Computed values

Compound & Case & Theory & Result \\
\hline
gas-phase ligand exchange Pt(CH3)2(cod) + Si2H6 → PtH(CH3)(cod) + CH3SiH2SiH3 & cod: 1,5-cyclooctadiene & ωB97X-D3(BJ) & Pt-H distance (new bond, first product) 1.59 Å; Mayer bond order of the new Pt-H bond in the first product 0.92; first product's Hirshfeld charge on platinum 0.27 e; length of the newly formed Si–C bond in the second product 1.88 Å; Si-C Mayer BO (bond formed, product 2) 1.11; q$_{Hirshfeld}$(Si) at the reaction site in the second product 0.23 e \\
the gas-phase ligand exchange PtCl2(CO)2 + BH3 → PtHCl(CO)2 + BH2Cl & - & ωB97X-D3(BJ) & Pt-H distance (new bond, first product) 1.58 Å; Mayer bond order of the new Pt-H bond in the first product 0.85; first product's Hirshfeld charge on platinum 0.22 e \\
vapor-phase conversion of PtCl₂(CO)₂ and AlH(CH₃)₂ into PtHCl(CO)₂ and Al(CH₃)₂Cl by exchange of ligands & - & ωB97X-D3(BJ) & Pt-H distance (new bond, first product) 1.58 Å; Mayer bond order of the new Pt-H bond in the first product 0.85; first product's Hirshfeld charge on platinum 0.22 e; length of the newly formed Al–Cl bond in the second product 2.11 Å; Al-Cl Mayer BO (bond formed, product 2) 1.14; Hirshfeld atomic charge of Al in the second reaction product 0.58 e \\
gaseous PtHMe3⁻ & doublet, anion of: hydridotrimethylplatinum & ωB97X-D3(BJ) & center–ligand internuclear distance R(Pt–H) 1.601 Å; minimum center–ligand bond length r(Pt–C) 2.076 Å; maximum Pt–C distance (central atom to ligand) 2.119 Å; min ∠C-Pt-C 90 °; widest angle at platinum between two Pt–C bonds 178 °; smallest angle between Pt–C and Pt–H bonds at the same Pt atom 90 ° \\